Simulation summary

Crystal & Symmetry & Case & Theory & Mean outward relaxation of the nearest neighbours around the defect [Å] & Maximum host-atom displacement [Å] \\
\hline
InAlPSb & #156 & neutral Sb vacancy (V$_\text{Sb}$), 36-atom cell & r2SCAN & -0.177 & 0.607 \\